When the band of the free S-H stretch of hydrogen-bonded SH2 bonded to Zn (one mode per cell) at the reacting site after the step S-H* + HfCl4 → S-HfCl3* + HCl on zinc-blende ZnS(110), with one H2S for each top Zn, a third of them split into SH and H (1.2 nm² cell) is calculated with DFT (PBEsol) (remark: not checked against measurements; the product may have lower forms), the per-cell infrared absorption intensity for light polarized normal to the surface is 0.1 km/mol.

We ran DFT (PBEsol) on the band of the skeletal bend at CH bonded to two C and two Ta (mixed with the symmetric Ta-C stretch of CH bonded to two C and two Ta; the lower in wavenumber of 2 such; 2 modes per cell) at the reacting site after the step RuCp2 → Ru(C5H5)* + C5H5* on clean Ta(110) (computational cell 1.2 nm² in area) (remark: not checked against measurements; the product may have lower forms) and found that its per-cell infrared absorption intensity for light polarized normal to the surface is 0.1 km/mol.